Computed values

r²SCAN run on monoclinic Al₇BN₈ (#8), scandium-on-boron substitution (Sc_B), ordered alloy finished: Sc–N nearest-neighbour bond length for charge 0 = 2.06 angstrom, magnitude of the Sc displacement from its lattice site for defect charge 0 = 0.18 angstrom